## Au10SnBi (C2), -1.6% uniaxial strain along [100]
PBE results
maximum distance from Sn to its first-shell neighbors: 3.030 Å
strain averaged over the two transverse directions: 0.819 %

## tin silicide (Sn2Si) (Imma)
r²SCAN results
maximum distance from Sn to its first-shell neighbors: 2.786 Å

## intermetallic Ag5NiSn2 (Pmm2), at 3 GPa
LDA results
maximum distance from Sn to its first-shell neighbors: 2.982 Å
volume change: -2.283 %

## Mn2Ir2SnSi (Pmn21), -2% biaxial strain in the (001) plane
PBE results
maximum distance from Sn to its first-shell neighbors: 2.923 Å
εzz (z normal to the (001) plane): 2.158 %

## Sn3SiGe4 (Amm2), +0.8% uniaxial strain along [001]
PBE results
maximum distance from Sn to its first-shell neighbors: 2.795 Å
strain averaged over the two transverse directions: -0.238 %

## SnGeO4 (Cmmm), +0.8% uniaxial strain along [100]
PBE results
maximum distance from Sn to its first-shell neighbors: 2.112 Å
strain averaged over the two transverse directions: -0.127 %

## SnGe3Se4 (Pm), -2% uniaxial strain along [100]
rev-vdW-DF2 results
maximum distance from Sn to its first-shell neighbors: 2.807 Å
strain averaged over the two transverse directions: 0.625 %

## Sn4Pb2S3Se3 (P2/m), +0.8% biaxial strain in the (001) plane
PBEsol results
maximum distance from Sn to its first-shell neighbors: 2.943 Å
εzz (z normal to the (001) plane): -0.857 %